Calculated properties

binary-encounter-Bethe (BEB) theory on Hartree-Fock orbitals with an ωB97M-V threshold predicts that gaseous Me2SO2 (name: dimethyl sulfone) (remark: not checked against measurements) has a σ<sub>ion</sub> (total, electron impact, 12 eV) of 0.0913 Å², a σ<sub>ion</sub> (total, electron impact, 15 eV) of 0.571 Å², a σ<sub>ion</sub> (total, electron impact, 20 eV) of 2.28 Å², a σ<sub>ion</sub> (total, electron impact, 30 eV) of 5.71 Å², a σ<sub>ion</sub> (total, electron impact, 50 eV) of 9.10 Å² and a σ<sub>ion</sub> (total, electron impact, 70 eV) of 10.2 Å².

binary-encounter-Bethe (BEB) theory on Hartree-Fock orbitals with an ωB97M-V threshold gives gaseous CF3C≡CF (name: tetrafluoropropyne) (remark: not checked against measurements) a σ<sub>ion</sub> (total, electron impact, 12 eV) of 0.0170 Å², a σ<sub>ion</sub> (total, electron impact, 15 eV) of 0.484 Å², a σ<sub>ion</sub> (total, electron impact, 20 eV) of 1.29 Å², a σ<sub>ion</sub> (total, electron impact, 30 eV) of 3.53 Å², a σ<sub>ion</sub> (total, electron impact, 50 eV) of 6.32 Å² and a σ<sub>ion</sub> (total, electron impact, 70 eV) of 7.52 Å².

binary-encounter-Bethe (BEB) theory on Hartree-Fock orbitals with an ωB97M-V threshold predicts that gaseous AlCl2(OiPr) (name: dichloro(isopropoxo)aluminium) (remark: not checked against measurements) has a σ<sub>ion</sub> (total, electron impact, 12 eV) of 0.131 Å², a σ<sub>ion</sub> (total, electron impact, 15 eV) of 1.39 Å², a σ<sub>ion</sub> (total, electron impact, 20 eV) of 5.36 Å², a σ<sub>ion</sub> (total, electron impact, 30 eV) of 11.2 Å², a σ<sub>ion</sub> (total, electron impact, 50 eV) of 16.1 Å² and a σ<sub>ion</sub> (total, electron impact, 70 eV) of 17.3 Å².

binary-encounter-Bethe (BEB) theory on Hartree-Fock orbitals with an ωB97M-V threshold predicts that gaseous WO2Cl (name: chlorodioxotungsten) (remark: not checked against measurements; Hartree-Fock's electronic state may differ from DFT's) has a σ<sub>ion</sub> (total, electron impact, 12 eV) of 0.110 Å², a σ<sub>ion</sub> (total, electron impact, 15 eV) of 0.563 Å², a σ<sub>ion</sub> (total, electron impact, 20 eV) of 2.48 Å², a σ<sub>ion</sub> (total, electron impact, 30 eV) of 5.42 Å², a σ<sub>ion</sub> (total, electron impact, 50 eV) of 8.09 Å² and a σ<sub>ion</sub> (total, electron impact, 70 eV) of 8.91 Å².

binary-encounter-Bethe (BEB) theory on Hartree-Fock orbitals with an ωB97M-V threshold gives gaseous SiMe2F2 (name: difluorodimethylsilane) (remark: not checked against measurements) a σ<sub>ion</sub> (total, electron impact, 12 eV) of 0.0606 Å², a σ<sub>ion</sub> (total, electron impact, 15 eV) of 0.367 Å², a σ<sub>ion</sub> (total, electron impact, 20 eV) of 2.04 Å², a σ<sub>ion</sub> (total, electron impact, 30 eV) of 5.32 Å², a σ<sub>ion</sub> (total, electron impact, 50 eV) of 8.46 Å² and a σ<sub>ion</sub> (total, electron impact, 70 eV) of 9.45 Å².

binary-encounter-Bethe (BEB) theory on Hartree-Fock orbitals with an ωB97M-V threshold gives gaseous AuCl (name: gold monochloride) (remark: not checked against measurements; its ionization threshold is unsure; Hartree-Fock's electronic state may differ from DFT's) a σ<sub>ion</sub> (total, electron impact, 12 eV) of 0.629 Å², a σ<sub>ion</sub> (total, electron impact, 15 eV) of 1.83 Å², a σ<sub>ion</sub> (total, electron impact, 20 eV) of 4.11 Å², a σ<sub>ion</sub> (total, electron impact, 30 eV) of 6.93 Å², a σ<sub>ion</sub> (total, electron impact, 50 eV) of 9.11 Å² and a σ<sub>ion</sub> (total, electron impact, 70 eV) of 9.52 Å².

binary-encounter-Bethe (BEB) theory on Hartree-Fock orbitals with an ωB97M-V threshold gives gaseous GaBr3(SMe2) (name: tribromo(dimethyl sulfide)gallium) (remark: not checked against measurements) a σ<sub>ion</sub> (total, electron impact, 12 eV) of 0.927 Å², a σ<sub>ion</sub> (total, electron impact, 15 eV) of 4.17 Å², a σ<sub>ion</sub> (total, electron impact, 20 eV) of 9.64 Å², a σ<sub>ion</sub> (total, electron impact, 30 eV) of 16.8 Å², a σ<sub>ion</sub> (total, electron impact, 50 eV) of 22.2 Å² and a σ<sub>ion</sub> (total, electron impact, 70 eV) of 22.9 Å².

binary-encounter-Bethe (BEB) theory on Hartree-Fock orbitals with an ωB97M-V threshold predicts that gaseous PbOCl (name: chlorooxolead) (remark: not checked against measurements; too low, as an outer core shell is left out) has a σ<sub>ion</sub> (total, electron impact, 12 eV) of 0.176 Å², a σ<sub>ion</sub> (total, electron impact, 15 eV) of 1.34 Å², a σ<sub>ion</sub> (total, electron impact, 20 eV) of 3.31 Å², a σ<sub>ion</sub> (total, electron impact, 30 eV) of 5.87 Å², a σ<sub>ion</sub> (total, electron impact, 50 eV) of 7.84 Å² and a σ<sub>ion</sub> (total, electron impact, 70 eV) of 8.18 Å².

binary-encounter-Bethe (BEB) theory on Hartree-Fock orbitals with an ωB97M-V threshold gives gaseous TiH3(SH) (name: trihydrido(sulfanyl)titanium) (remark: not checked against measurements; Hartree-Fock's electronic state may differ from DFT's) a σ<sub>ion</sub> (total, electron impact, 12 eV) of 0.236 Å², a σ<sub>ion</sub> (total, electron impact, 15 eV) of 1.51 Å², a σ<sub>ion</sub> (total, electron impact, 20 eV) of 3.84 Å², a σ<sub>ion</sub> (total, electron impact, 30 eV) of 6.59 Å², a σ<sub>ion</sub> (total, electron impact, 50 eV) of 8.42 Å² and a σ<sub>ion</sub> (total, electron impact, 70 eV) of 8.63 Å².

binary-encounter-Bethe (BEB) theory on Hartree-Fock orbitals with an ωB97M-V threshold predicts that gaseous MoSF4 (name: tetrafluorosulfidomolybdenum) (remark: not checked against measurements; Hartree-Fock's electronic state may differ from DFT's) has a σ<sub>ion</sub> (total, electron impact, 12 eV) of 0.00979 Å², a σ<sub>ion</sub> (total, electron impact, 15 eV) of 0.535 Å², a σ<sub>ion</sub> (total, electron impact, 20 eV) of 1.77 Å², a σ<sub>ion</sub> (total, electron impact, 30 eV) of 4.88 Å², a σ<sub>ion</sub> (total, electron impact, 50 eV) of 8.10 Å² and a σ<sub>ion</sub> (total, electron impact, 70 eV) of 9.37 Å².

binary-encounter-Bethe (BEB) theory on Hartree-Fock orbitals with an ωB97M-V threshold predicts that gaseous TeO(OH)2 (name: dihydroxooxotellurium) (remark: not checked against measurements) has a σ<sub>ion</sub> (total, electron impact, 12 eV) of 0.148 Å², a σ<sub>ion</sub> (total, electron impact, 15 eV) of 0.714 Å², a σ<sub>ion</sub> (total, electron impact, 20 eV) of 2.28 Å², a σ<sub>ion</sub> (total, electron impact, 30 eV) of 4.98 Å², a σ<sub>ion</sub> (total, electron impact, 50 eV) of 7.53 Å² and a σ<sub>ion</sub> (total, electron impact, 70 eV) of 8.37 Å².

binary-encounter-Bethe (BEB) theory on Hartree-Fock orbitals with an ωB97M-V threshold predicts that gaseous GaCl2Br (name: bromodichlorogallium) (remark: not checked against measurements) has a σ<sub>ion</sub> (total, electron impact, 12 eV) of 0.0933 Å², a σ<sub>ion</sub> (total, electron impact, 15 eV) of 1.46 Å², a σ<sub>ion</sub> (total, electron impact, 20 eV) of 4.59 Å², a σ<sub>ion</sub> (total, electron impact, 30 eV) of 8.50 Å², a σ<sub>ion</sub> (total, electron impact, 50 eV) of 11.6 Å² and a σ<sub>ion</sub> (total, electron impact, 70 eV) of 12.1 Å².

binary-encounter-Bethe (BEB) theory on Hartree-Fock orbitals with an ωB97M-V threshold predicts that gaseous SbHF2 (name: difluorohydridoantimony) (remark: not checked against measurements) has a σ<sub>ion</sub> (total, electron impact, 12 eV) of 0.148 Å², a σ<sub>ion</sub> (total, electron impact, 15 eV) of 0.541 Å², a σ<sub>ion</sub> (total, electron impact, 20 eV) of 1.49 Å², a σ<sub>ion</sub> (total, electron impact, 30 eV) of 3.37 Å², a σ<sub>ion</sub> (total, electron impact, 50 eV) of 5.08 Å² and a σ<sub>ion</sub> (total, electron impact, 70 eV) of 5.65 Å².

binary-encounter-Bethe (BEB) theory on Hartree-Fock orbitals with an ωB97M-V threshold predicts that gaseous WF2Cl4 (name: tetrachlorodifluorotungsten) (remark: not checked against measurements; Hartree-Fock's electronic state may differ from DFT's) has a σ<sub>ion</sub> (total, electron impact, 12 eV) of 0.0496 Å², a σ<sub>ion</sub> (total, electron impact, 15 eV) of 0.994 Å², a σ<sub>ion</sub> (total, electron impact, 20 eV) of 4.32 Å², a σ<sub>ion</sub> (total, electron impact, 30 eV) of 9.82 Å², a σ<sub>ion</sub> (total, electron impact, 50 eV) of 14.8 Å² and a σ<sub>ion</sub> (total, electron impact, 70 eV) of 16.2 Å².

binary-encounter-Bethe (BEB) theory on Hartree-Fock orbitals with an ωB97M-V threshold predicts that gaseous Al(iBu)Cl2 (name: dichloro(isobutyl)aluminium) (remark: not checked against measurements) has a σ<sub>ion</sub> (total, electron impact, 12 eV) of 0.230 Å², a σ<sub>ion</sub> (total, electron impact, 15 eV) of 1.84 Å², a σ<sub>ion</sub> (total, electron impact, 20 eV) of 6.36 Å², a σ<sub>ion</sub> (total, electron impact, 30 eV) of 12.7 Å², a σ<sub>ion</sub> (total, electron impact, 50 eV) of 17.9 Å² and a σ<sub>ion</sub> (total, electron impact, 70 eV) of 18.9 Å².

binary-encounter-Bethe (BEB) theory on Hartree-Fock orbitals with an ωB97M-V threshold predicts that gaseous BMe2(OAc) (name: (acetato)dimethylborane) (remark: not checked against measurements) has a σ<sub>ion</sub> (total, electron impact, 12 eV) of 0.146 Å², a σ<sub>ion</sub> (total, electron impact, 15 eV) of 0.885 Å², a σ<sub>ion</sub> (total, electron impact, 20 eV) of 3.62 Å², a σ<sub>ion</sub> (total, electron impact, 30 eV) of 8.31 Å², a σ<sub>ion</sub> (total, electron impact, 50 eV) of 12.7 Å² and a σ<sub>ion</sub> (total, electron impact, 70 eV) of 13.9 Å².

binary-encounter-Bethe (BEB) theory on Hartree-Fock orbitals with an ωB97M-V threshold gives gaseous WO2H(OiPr) (name: hydrido(isopropoxo)dioxotungsten) (remark: not checked against measurements; Hartree-Fock's electronic state may differ from DFT's) a σ<sub>ion</sub> (total, electron impact, 12 eV) of 0.0694 Å², a σ<sub>ion</sub> (total, electron impact, 15 eV) of 0.659 Å², a σ<sub>ion</sub> (total, electron impact, 20 eV) of 3.60 Å², a σ<sub>ion</sub> (total, electron impact, 30 eV) of 8.63 Å², a σ<sub>ion</sub> (total, electron impact, 50 eV) of 13.4 Å² and a σ<sub>ion</sub> (total, electron impact, 70 eV) of 14.9 Å².

binary-encounter-Bethe (BEB) theory on Hartree-Fock orbitals with an ωB97M-V threshold gives gaseous GeMe4 (name: tetramethylgermane) (remark: not checked against measurements) a σ<sub>ion</sub> (total, electron impact, 12 eV) of 0.834 Å², a σ<sub>ion</sub> (total, electron impact, 15 eV) of 2.18 Å², a σ<sub>ion</sub> (total, electron impact, 20 eV) of 5.98 Å², a σ<sub>ion</sub> (total, electron impact, 30 eV) of 11.2 Å², a σ<sub>ion</sub> (total, electron impact, 50 eV) of 15.2 Å² and a σ<sub>ion</sub> (total, electron impact, 70 eV) of 15.8 Å².

binary-encounter-Bethe (BEB) theory on Hartree-Fock orbitals with an ωB97M-V threshold predicts that gaseous MoH2Cl4 (name: tetrachlorodihydridomolybdenum) (remark: not checked against measurements; Hartree-Fock's electronic state may differ from DFT's) has a σ<sub>ion</sub> (total, electron impact, 12 eV) of 0.197 Å², a σ<sub>ion</sub> (total, electron impact, 15 eV) of 1.66 Å², a σ<sub>ion</sub> (total, electron impact, 20 eV) of 5.78 Å², a σ<sub>ion</sub> (total, electron impact, 30 eV) of 11.4 Å², a σ<sub>ion</sub> (total, electron impact, 50 eV) of 15.9 Å² and a σ<sub>ion</sub> (total, electron impact, 70 eV) of 16.8 Å².

binary-encounter-Bethe (BEB) theory on Hartree-Fock orbitals with an ωB97M-V threshold predicts that gaseous TiH2Cl2 (name: dichlorodihydridotitanium) (remark: not checked against measurements; Hartree-Fock's electronic state may differ from DFT's) has a σ<sub>ion</sub> (total, electron impact, 12 eV) of 0.0272 Å², a σ<sub>ion</sub> (total, electron impact, 15 eV) of 0.949 Å², a σ<sub>ion</sub> (total, electron impact, 20 eV) of 3.62 Å², a σ<sub>ion</sub> (total, electron impact, 30 eV) of 6.94 Å², a σ<sub>ion</sub> (total, electron impact, 50 eV) of 9.49 Å² and a σ<sub>ion</sub> (total, electron impact, 70 eV) of 9.98 Å².

binary-encounter-Bethe (BEB) theory on Hartree-Fock orbitals with an ωB97M-V threshold gives gaseous BCl2(OH) (name: dichloro(hydroxy)borane) (remark: not checked against measurements) a σ<sub>ion</sub> (total, electron impact, 12 eV) of 0.0263 Å², a σ<sub>ion</sub> (total, electron impact, 15 eV) of 0.725 Å², a σ<sub>ion</sub> (total, electron impact, 20 eV) of 2.67 Å², a σ<sub>ion</sub> (total, electron impact, 30 eV) of 5.66 Å², a σ<sub>ion</sub> (total, electron impact, 50 eV) of 8.30 Å² and a σ<sub>ion</sub> (total, electron impact, 70 eV) of 8.96 Å².

binary-encounter-Bethe (BEB) theory on Hartree-Fock orbitals with an ωB97M-V threshold gives gaseous NHMe (name: methylaminyl radical) (remark: not checked against measurements; its ionization threshold is unsure) a σ<sub>ion</sub> (total, electron impact, 12 eV) of 0.0800 Å², a σ<sub>ion</sub> (total, electron impact, 15 eV) of 0.414 Å², a σ<sub>ion</sub> (total, electron impact, 20 eV) of 1.40 Å², a σ<sub>ion</sub> (total, electron impact, 30 eV) of 3.03 Å², a σ<sub>ion</sub> (total, electron impact, 50 eV) of 4.53 Å² and a σ<sub>ion</sub> (total, electron impact, 70 eV) of 4.93 Å².

binary-encounter-Bethe (BEB) theory on Hartree-Fock orbitals with an ωB97M-V threshold gives gaseous BF3(SMe2) (name: (dimethyl sulfide)trifluoroboron) (remark: not checked against measurements) a σ<sub>ion</sub> (total, electron impact, 12 eV) of 0.192 Å², a σ<sub>ion</sub> (total, electron impact, 15 eV) of 0.689 Å², a σ<sub>ion</sub> (total, electron impact, 20 eV) of 2.48 Å², a σ<sub>ion</sub> (total, electron impact, 30 eV) of 6.49 Å², a σ<sub>ion</sub> (total, electron impact, 50 eV) of 10.6 Å² and a σ<sub>ion</sub> (total, electron impact, 70 eV) of 12.0 Å².

binary-encounter-Bethe (BEB) theory on Hartree-Fock orbitals with an ωB97M-V threshold predicts that gaseous ScCl3 (name: scandium trichloride) (remark: not checked against measurements; Hartree-Fock's electronic state may differ from DFT's) has a σ<sub>ion</sub> (total, electron impact, 12 eV) of 0.0345 Å², a σ<sub>ion</sub> (total, electron impact, 15 eV) of 1.33 Å², a σ<sub>ion</sub> (total, electron impact, 20 eV) of 4.59 Å², a σ<sub>ion</sub> (total, electron impact, 30 eV) of 8.54 Å², a σ<sub>ion</sub> (total, electron impact, 50 eV) of 11.6 Å² and a σ<sub>ion</sub> (total, electron impact, 70 eV) of 12.2 Å².

binary-encounter-Bethe (BEB) theory on Hartree-Fock orbitals with an ωB97M-V threshold predicts that gaseous SnOBr (name: bromooxotin) (remark: not checked against measurements) has a σ<sub>ion</sub> (total, electron impact, 12 eV) of 0.498 Å², a σ<sub>ion</sub> (total, electron impact, 15 eV) of 1.92 Å², a σ<sub>ion</sub> (total, electron impact, 20 eV) of 4.16 Å², a σ<sub>ion</sub> (total, electron impact, 30 eV) of 6.85 Å², a σ<sub>ion</sub> (total, electron impact, 50 eV) of 8.72 Å² and a σ<sub>ion</sub> (total, electron impact, 70 eV) of 8.91 Å².

binary-encounter-Bethe (BEB) theory on Hartree-Fock orbitals with an ωB97M-V threshold predicts that gaseous B2Cl4 (name: diboron tetrachloride) (remark: not checked against measurements) has a σ<sub>ion</sub> (total, electron impact, 12 eV) of 0.158 Å², a σ<sub>ion</sub> (total, electron impact, 15 eV) of 1.33 Å², a σ<sub>ion</sub> (total, electron impact, 20 eV) of 4.84 Å², a σ<sub>ion</sub> (total, electron impact, 30 eV) of 9.90 Å², a σ<sub>ion</sub> (total, electron impact, 50 eV) of 14.1 Å² and a σ<sub>ion</sub> (total, electron impact, 70 eV) of 14.9 Å².

binary-encounter-Bethe (BEB) theory on Hartree-Fock orbitals with an ωB97M-V threshold predicts that gaseous SiHF2I (name: difluoroiodosilane) (remark: not checked against measurements) has a σ<sub>ion</sub> (total, electron impact, 12 eV) of 0.606 Å², a σ<sub>ion</sub> (total, electron impact, 15 eV) of 1.82 Å², a σ<sub>ion</sub> (total, electron impact, 20 eV) of 3.65 Å², a σ<sub>ion</sub> (total, electron impact, 30 eV) of 6.51 Å², a σ<sub>ion</sub> (total, electron impact, 50 eV) of 8.75 Å² and a σ<sub>ion</sub> (total, electron impact, 70 eV) of 9.22 Å².

binary-encounter-Bethe (BEB) theory on Hartree-Fock orbitals with an ωB97M-V threshold gives gaseous TiO(OH)2 (name: dihydroxooxotitanium) (remark: not checked against measurements; its ionization threshold is unsure; Hartree-Fock's electronic state may differ from DFT's) a σ<sub>ion</sub> (total, electron impact, 12 eV) of 0.0641 Å², a σ<sub>ion</sub> (total, electron impact, 15 eV) of 0.657 Å², a σ<sub>ion</sub> (total, electron impact, 20 eV) of 2.27 Å², a σ<sub>ion</sub> (total, electron impact, 30 eV) of 4.77 Å², a σ<sub>ion</sub> (total, electron impact, 50 eV) of 7.11 Å² and a σ<sub>ion</sub> (total, electron impact, 70 eV) of 7.97 Å².

binary-encounter-Bethe (BEB) theory on Hartree-Fock orbitals with an ωB97M-V threshold gives gaseous GaF3(thf) (name: trifluoro(tetrahydrofuran)gallium) (remark: not checked against measurements) a σ<sub>ion</sub> (total, electron impact, 12 eV) of 0.0215 Å², a σ<sub>ion</sub> (total, electron impact, 15 eV) of 0.326 Å², a σ<sub>ion</sub> (total, electron impact, 20 eV) of 2.55 Å², a σ<sub>ion</sub> (total, electron impact, 30 eV) of 7.39 Å², a σ<sub>ion</sub> (total, electron impact, 50 eV) of 12.6 Å² and a σ<sub>ion</sub> (total, electron impact, 70 eV) of 14.5 Å².

binary-encounter-Bethe (BEB) theory on Hartree-Fock orbitals with an ωB97M-V threshold predicts that gaseous BEt3 (name: triethylborane) (remark: not checked against measurements) has a σ<sub>ion</sub> (total, electron impact, 12 eV) of 0.505 Å², a σ<sub>ion</sub> (total, electron impact, 15 eV) of 2.01 Å², a σ<sub>ion</sub> (total, electron impact, 20 eV) of 6.27 Å², a σ<sub>ion</sub> (total, electron impact, 30 eV) of 12.6 Å², a σ<sub>ion</sub> (total, electron impact, 50 eV) of 17.8 Å² and a σ<sub>ion</sub> (total, electron impact, 70 eV) of 18.9 Å².

binary-encounter-Bethe (BEB) theory on Hartree-Fock orbitals with an ωB97M-V threshold gives gaseous 1-C4F8 (name: octafluoro-1-butene) (remark: not checked against measurements) a σ<sub>ion</sub> (total, electron impact, 12 eV) of 0.0974 Å², a σ<sub>ion</sub> (total, electron impact, 15 eV) of 0.343 Å², a σ<sub>ion</sub> (total, electron impact, 20 eV) of 0.944 Å², a σ<sub>ion</sub> (total, electron impact, 30 eV) of 4.26 Å², a σ<sub>ion</sub> (total, electron impact, 50 eV) of 8.89 Å² and a σ<sub>ion</sub> (total, electron impact, 70 eV) of 11.1 Å².

binary-encounter-Bethe (BEB) theory on Hartree-Fock orbitals with an ωB97M-V threshold predicts that gaseous InCl2(OSiMe3) (name: dichloro(trimethylsiloxo)indium) (remark: not checked against measurements) has a σ<sub>ion</sub> (total, electron impact, 12 eV) of 0.442 Å², a σ<sub>ion</sub> (total, electron impact, 15 eV) of 2.20 Å², a σ<sub>ion</sub> (total, electron impact, 20 eV) of 7.39 Å², a σ<sub>ion</sub> (total, electron impact, 30 eV) of 14.5 Å², a σ<sub>ion</sub> (total, electron impact, 50 eV) of 20.7 Å² and a σ<sub>ion</sub> (total, electron impact, 70 eV) of 22.2 Å².